Simulation summary

Crystal; Method; Remark; Result
non-crystalline GeTeS (atomic ratio Ge:Te:S = 19:43:38); r2SCAN+rVV10; "a learned potential made the glass; the alloy has partly unmixed"; "harmonic heat capacity (100 K) 0.201 J/(g K); harmonic heat capacity (150 K) 0.241 J/(g K); harmonic heat capacity (200 K) 0.264 J/(g K); harmonic heat capacity (250 K) 0.277 J/(g K); harmonic heat capacity (300 K) 0.286 J/(g K); harmonic heat capacity (400 K) 0.295 J/(g K)"
a-CoMoP (atomic ratio Co:Mo:P = 71:8:21); DFT (r2SCAN); a learned potential made the glass; "harmonic heat capacity (500 K) 0.428 J/(g K); harmonic heat capacity (600 K) 0.433 J/(g K)"
amorphous Si55B45 oxynitride with 50% N; r2SCAN+rVV10; "a learned potential made the glass; the cells have voids"; "harmonic heat capacity (100 K) 0.216 J/(g K); harmonic heat capacity (150 K) 0.372 J/(g K); harmonic heat capacity (200 K) 0.518 J/(g K); harmonic heat capacity (250 K) 0.648 J/(g K); harmonic heat capacity (300 K) 0.761 J/(g K); harmonic heat capacity (400 K) 0.940 J/(g K)"
amorphous B76N24 at 2.393 g/cm³; r2SCAN+rVV10; a learned potential made the glass; "harmonic heat capacity (100 K) 0.159 J/(g K); harmonic heat capacity (150 K) 0.369 J/(g K); harmonic heat capacity (200 K) 0.602 J/(g K); harmonic heat capacity (250 K) 0.824 J/(g K); harmonic heat capacity (300 K) 1.02 J/(g K); harmonic heat capacity (400 K) 1.33 J/(g K)"